r2SCAN on HSE06 geometries gives the vacancy–zinc complex (V_N–Zn_Ga) in wurtzite GaN (charge +1, spin 1/2, about Cs symmetry, nucleus: Ga with 4 N at 1.93 to 1.98 Å, 3.07 Å from the atom with the most spin, mean of 2 alike) (remark: this charge is never the stable one; rough, as it's sensitive to the k-mesh; the isotropic part lacks core polarization; in a test radical the isotropic part was over 25% off the all-electron value) an isotropic ⁶⁹Ga hyperfine coupling a of 23.7 MHz and an axial ⁶⁹Ga hyperfine coupling b (A∥ = a + 2b) of 1.73 MHz.